SmCu2Si2 (I4/mmm) was studied in DFT-r2SCAN, where its calculated density equals 6.92 g cm⁻³, its energy relative to the most stable decomposition products equals -89 meV/atom and its DOS at the Fermi level equals 0.24 per eV per atom.